{"compound": "Zn₅Hg₂MgS₈", "space_group": "P3m1", "system": "neutral vacancy on the mercury sublattice (VHg) (site 1 of 2), 48 atoms per supercell", "method": "r²SCAN", "mean radial displacement of the defect's first coordination shell (positive outward) [Å]": -0.267, "maximum host-atom displacement [Å]": 0.326}
{"compound": "Zn₃PtSr₂Ge₄", "space_group": "P4̄m2", "system": "neutral vacancy on the zinc sublattice (VZn) (5-fold site), 30 atoms per supercell", "method": "r²SCAN", "mean radial displacement of the defect's first coordination shell (positive outward) [Å]": -0.093, "maximum host-atom displacement [Å]": 0.324}
{"compound": "Zr₃CaN₄", "space_group": "P6₃/mmc", "system": "neutral vacancy on the calcium sublattice (VCa), 48 atoms per supercell", "method": "r²SCAN", "mean radial displacement of the defect's first coordination shell (positive outward) [Å]": 0.112, "maximum host-atom displacement [Å]": 0.114}
{"compound": "V6PtNi", "space_group": "Pm-3", "system": "neutral Ni-on-Pt antisite, 32-atom cell", "method": "r²SCAN", "mean radial displacement of the defect's first coordination shell (positive outward) [Å]": -0.044, "maximum host-atom displacement [Å]": 0.044}
{"compound": "SrGeN2", "space_group": "P21/c", "system": "neutral Sr vacancy, 32-atom cell", "method": "HSE", "mean radial displacement of the defect's first coordination shell (positive outward) [Å]": 0.130, "maximum host-atom displacement [Å]": 0.435}
{"compound": "CaPdNi3B", "space_group": "P6/mmm", "system": "neutral Pd vacancy, 36-atom cell", "method": "r²SCAN", "mean radial displacement of the defect's first coordination shell (positive outward) [Å]": -0.021, "maximum host-atom displacement [Å]": 0.205}
{"compound": "Ni₄Hf₃Si₄", "space_group": "Immm", "system": "neutral vacancy on the nickel sublattice (VNi), 33 atoms per supercell", "method": "r²SCAN", "mean radial displacement of the defect's first coordination shell (positive outward) [Å]": -0.033, "maximum host-atom displacement [Å]": 0.076}
{"compound": "Zr₂Y₃N₄", "space_group": "P3̄m1", "system": "neutral vacancy on the yttrium sublattice (VY) (6-fold site), 36 atoms per supercell", "method": "r²SCAN", "mean radial displacement of the defect's first coordination shell (positive outward) [Å]": 0.139, "maximum host-atom displacement [Å]": 0.142}
{"compound": "AlTaHf₂C₃", "space_group": "R3m", "system": "neutral carbon on the aluminum site (CAl), 28 atoms per supercell", "method": "r²SCAN", "mean radial displacement of the defect's first coordination shell (positive outward) [Å]": -0.311, "maximum host-atom displacement [Å]": 0.311}
{"compound": "BaAuCu", "space_group": "P-6m2", "system": "neutral Au-on-Cu antisite, 24-atom cell", "method": "r²SCAN", "mean radial displacement of the defect's first coordination shell (positive outward) [Å]": 0.179, "maximum host-atom displacement [Å]": 0.179}
{"compound": "Ga₃Nb₄Ta", "space_group": "C2/c", "system": "neutral vacancy on the tantalum sublattice (VTa), 32 atoms per supercell", "method": "r²SCAN", "mean radial displacement of the defect's first coordination shell (positive outward) [Å]": -0.089, "maximum host-atom displacement [Å]": 0.199}
{"compound": "Ga₃FeMg₂", "space_group": "P6₃/mmc", "system": "neutral magnesium on the gallium site (MgGa), 36 atoms per supercell", "method": "r²SCAN", "mean radial displacement of the defect's first coordination shell (positive outward) [Å]": 0.031, "maximum host-atom displacement [Å]": 0.083}
{"compound": "GaPt₄Si", "space_group": "P4/mmm", "system": "neutral vacancy on the silicon sublattice (VSi), 24 atoms per supercell", "method": "r²SCAN", "mean radial displacement of the defect's first coordination shell (positive outward) [Å]": -0.047, "maximum host-atom displacement [Å]": 0.047}
{"compound": "Al₆Zn₂Fe", "space_group": "P6̄2m", "system": "neutral vacancy on the zinc sublattice (VZn), 27 atoms per supercell", "method": "r²SCAN", "mean radial displacement of the defect's first coordination shell (positive outward) [Å]": -0.031, "maximum host-atom displacement [Å]": 0.083}
{"compound": "In₂Ba₄O", "space_group": "P2₁/m", "system": "neutral indium on the barium site (InBa) (site 1 of 3), 28 atoms per supercell", "method": "r²SCAN", "mean radial displacement of the defect's first coordination shell (positive outward) [Å]": -0.069, "maximum host-atom displacement [Å]": 0.611}
{"compound": "TiSi₄C₅", "space_group": "Cm", "system": "neutral vacancy on the silicon sublattice (VSi) (site 4 of 4), 30 atoms per supercell", "method": "r²SCAN", "mean radial displacement of the defect's first coordination shell (positive outward) [Å]": 0.235, "maximum host-atom displacement [Å]": 0.287}
{"compound": "ZrCrB", "space_group": "P4/nmm", "system": "neutral Zr vacancy, 24-atom cell", "method": "r²SCAN", "mean radial displacement of the defect's first coordination shell (positive outward) [Å]": 0.053, "maximum host-atom displacement [Å]": 0.100}
{"compound": "MgPb3Se2Te2", "space_group": "R3m", "system": "neutral Pb-on-Te antisite (next to 6 Pb), 32-atom cell", "method": "r²SCAN", "mean radial displacement of the defect's first coordination shell (positive outward) [Å]": -0.001, "maximum host-atom displacement [Å]": 0.061}
{"compound": "Cu₄TiMg", "space_group": "P4/mmm", "system": "neutral magnesium on the titanium site (MgTi), 24 atoms per supercell", "method": "r²SCAN", "mean radial displacement of the defect's first coordination shell (positive outward) [Å]": 0.012, "maximum host-atom displacement [Å]": 0.014}
{"compound": "ZnCd₆MgS₈", "space_group": "P4̄2m", "system": "neutral vacancy on the sulfur sublattice (VS) (next to 3 Cd and 1 Mg), 32 atoms per supercell", "method": "r²SCAN", "mean radial displacement of the defect's first coordination shell (positive outward) [Å]": -0.256, "maximum host-atom displacement [Å]": 0.709}
{"compound": "AgIrSc₂", "space_group": "Fm3̄m", "system": "neutral silver on the scandium site (AgSc), 32 atoms per supercell", "method": "r²SCAN", "mean radial displacement of the defect's first coordination shell (positive outward) [Å]": 0.058, "maximum host-atom displacement [Å]": 0.099}
{"compound": "Sn₃MoS₄Te₄", "space_group": "Cm", "system": "neutral molybdenum on the tin site (MoSn) (3-fold site), 24 atoms per supercell", "method": "r²SCAN", "mean radial displacement of the defect's first coordination shell (positive outward) [Å]": -0.098, "maximum host-atom displacement [Å]": 0.440}
{"compound": "Ag₇Pt₅", "space_group": "Pm", "system": "neutral vacancy on the silver sublattice (VAg) (site 6 of 7), 36 atoms per supercell", "method": "r²SCAN", "mean radial displacement of the defect's first coordination shell (positive outward) [Å]": -0.048, "maximum host-atom displacement [Å]": 0.254}
{"compound": "AlAuNb", "space_group": "I4mm", "system": "neutral vacancy on the aluminum sublattice (VAl), 27 atoms per supercell", "method": "r²SCAN", "mean radial displacement of the defect's first coordination shell (positive outward) [Å]": -0.041, "maximum host-atom displacement [Å]": 0.094}